Computed values

K$_{5}$Pb$_{2}$F$_{13}$ in C2/m, monoclinic; r²SCAN; mean Bader charge (K): 0.90 e; mean Bader charge (Pb): 2.50 e; mean Bader charge (F): -0.73 e
CuGaCr4S8 in F-43m; r²SCAN; mean Bader charge (Cu): 0.59 e; mean Bader charge (Ga): 1.34 e; mean Bader charge (Cr): 1.41 e; mean Bader charge (S): -0.95 e
BaZnAs$_{2}$ in Cmcm, orthorhombic; r2SCAN+rVV10; mean Bader charge (Ba): 1.32 e; mean Bader charge (Zn): 0.42 e; mean Bader charge (As): -0.87 e
C$_{2}$H$_{20}$CuLi$_{2}$N$_{6}$O$_{22}$P$_{6}$ in P$\bar{1}$, triclinic; r2SCAN+U+rVV10; mean Bader charge (Li): 0.91 e; mean Bader charge (Cu): 1.37 e; mean Bader charge (C): 1.85 e; mean Bader charge (P): 3.87 e; mean Bader charge (O): -1.50 e; mean Bader charge (N): -1.33 e
VNi$_{6}$Pd in P4/mmm, tetragonal; r²SCAN; mean Bader charge (V): 1.16 e; mean Bader charge (Ni): -0.13 e; mean Bader charge (Pd): -0.37 e
Ca$_{2}$CuZn$_{7}$ in P$\bar{4}$m2, tetragonal; r²SCAN; mean Bader charge (Ca): 1.40 e; mean Bader charge (Cu): -0.39 e; mean Bader charge (Zn): -0.34 e
Mg$_{3}$ZrPd$_{12}$ in P4/mmm, tetragonal; r²SCAN; mean Bader charge (Mg): 1.62 e; mean Bader charge (Zr): 1.83 e; mean Bader charge (Pd): -0.56 e
MoRh in P4/mmm, tetragonal; r²SCAN; mean Bader charge (Mo): 0.68 e; mean Bader charge (Rh): -0.68 e
C$_{26}$H$_{20}$N$_{2}$O$_{8}$ in P$\bar{1}$, triclinic; r2SCAN+rVV10; mean Bader charge (C): 0.33 e; mean Bader charge (H): 0.20 e; mean Bader charge (O): -1.24 e; mean Bader charge (N): -1.34 e
La$_{2}$PtAg in P2$_{1}$/m, monoclinic; r²SCAN; mean Bader charge (La): 1.42 e; mean Bader charge (Pt): -1.79 e; mean Bader charge (Ag): -1.05 e
NaTl$_{2}$CaBr$_{5}$ in Cmc2$_{1}$, orthorhombic; r2SCAN+rVV10; mean Bader charge (Na): 0.86 e; mean Bader charge (Tl): 0.70 e; mean Bader charge (Ca): 1.57 e; mean Bader charge (Br): -0.76 e
Y$_{3}$Ir$_{2}$Si$_{4}$ in C2/m, monoclinic; r²SCAN; mean Bader charge (Y): 1.79 e; mean Bader charge (Ir): -2.52 e; mean Bader charge (Si): -0.08 e
RbTi$_{2}$SbO$_{6}$ in C2/c, monoclinic; r²SCAN; mean Bader charge (Rb): 0.86 e; mean Bader charge (Ti): 2.25 e; mean Bader charge (Sb): 2.00 e; mean Bader charge (O): -1.23 e
Er$_{4}$Rh$_{7}$Sb$_{6}$ in Im$\bar{3}$m, cubic; r²SCAN; mean Bader charge (Er): 1.66 e; mean Bader charge (Rh): -0.76 e; mean Bader charge (Sb): -0.22 e
Nb$_{4}$CoRh$_{5}$ in P$\bar{1}$, triclinic; r²SCAN; mean Bader charge (Nb): 1.15 e; mean Bader charge (Co): -0.34 e; mean Bader charge (Rh): -0.85 e
RaWO$_{4}$ in I4$_{1}$/a, tetragonal; r²SCAN; mean Bader charge (Ra): 1.73 e; mean Bader charge (W): 2.94 e; mean Bader charge (O): -1.17 e
Lu$_{2}$HgO$_{4}$ in C2/m, monoclinic; r²SCAN; mean Bader charge (Lu): 2.20 e; mean Bader charge (Hg): 0.87 e; mean Bader charge (O): -1.32 e
K3GdBr6 in C2; r2SCAN+rVV10; mean Bader charge (K): 0.84 e; mean Bader charge (Gd): 2.02 e; mean Bader charge (Br): -0.76 e
Tl$_{4}$Ru$_{2}$OCl$_{10}$ in I4/mmm, tetragonal; r2SCAN+rVV10; mean Bader charge (Tl): 0.78 e; mean Bader charge (Ru): 1.51 e; mean Bader charge (O): -0.81 e; mean Bader charge (Cl): -0.53 e
Na2BaTiO4 in I-42m; r²SCAN; mean Bader charge (Na): 0.86 e; mean Bader charge (Ba): 1.57 e; mean Bader charge (Ti): 2.18 e; mean Bader charge (O): -1.37 e
Ac$_{2}$HgO$_{2}$ in I4/mmm, tetragonal; r2SCAN+rVV10; mean Bader charge (Hg): -1.16 e; mean Bader charge (Ac): 2.04 e; mean Bader charge (O): -1.46 e
C$_{14}$H$_{10}$BrMnN$_{2}$O$_{3}$S in P$\bar{1}$, triclinic; r2SCAN+rVV10; mean Bader charge (N): -1.31 e; mean Bader charge (H): 0.09 e; mean Bader charge (Mn): 1.21 e; mean Bader charge (C): 0.33 e; mean Bader charge (O): -1.21 e; mean Bader charge (S): 0.17 e
Y3Ga3Si in Imm2; r²SCAN; mean Bader charge (Y): 1.56 e; mean Bader charge (Ga): -1.17 e; mean Bader charge (Si): -1.18 e
Hf2CoGa in P21/m; r²SCAN; mean Bader charge (Hf): 1.43 e; mean Bader charge (Co): -1.58 e; mean Bader charge (Ga): -1.27 e